First-principles data

When YHBr2 in P6_3/mmc, No. 194 ((0001) biaxial strain, ε_∥ = +2.4%, ε_⊥ = 0) is calculated with HSE06+D3, the lowest optical phonon at the zone centre (negative if imaginary) is 11.03 cm⁻¹.